Al5P2As3 (I-4m2), +2% biaxial strain in the (110) plane by DFT-r2SCAN → volume 22.4 Å³/atom